1. Ga<sub>6</sub>AlAs<sub>4</sub>Sb<sub>3</sub> (space group #8), neutral Vac<sub>Ga</sub> (site 6 of 6), vs. pure elements, 42 atoms/cell: HSE06 hybrid DFT (remark: doubtful: it includes the strain energy of another functional's geometry) ΔE<sub>f</sub> 3.24 eV